DFT results

* nitrogen at the coincidence-lattice interface of iridium (111) with the titanium-terminated (111) face of TiN, one impurity atom per 1.02 nm², near-coincidence match of 16:13 surface cells, in-plane rotation 13.9°, misfit accommodated by straining TiN 0.8% and 0.8%: r²SCAN (remark: not checked against measurements; an idealized interface, with no sites tried inside the TiN; the conductor would break within itself first) bulk-to-free-surface segregation energy of an interstitial solute, bulk Ir to TiN fracture surface (negative ⇒ segregation favoured) -5.48 eV